DFT results

compound & case & functional & remark & E$_{TS}$ − E(separated reactants) [eV] & activation energy E$_{a}$ referenced to the adsorbed state [eV] \\
\hline
amorphous SiO$_{2}$ surface with an OH density of 4.1 nm⁻² & reaction O-[C6H15Si]* + Hf(NMe2)4 → O-Hf(NMe2)3* + [C6H15Si]NMe2 (Hf(NMe2)4 = tetrakis(dimethylamido)hafnium) at a full inhibitor layer of butyl(dimethylamino)dimethylsilane (bound by SiMe2(nBu)(NMe2) + H* → SiC6H15* + C2H7N; 2.1 per nm²), less one molecule per cell,, simulation cell cross-section 1.45 nm² & optB88-vdW//r²SCAN+rVV10 & not checked against measurements; an unconfirmed saddle; one patch of a glass that a learned potential made; the slab has a lower form & 0.68 & 2.12 \\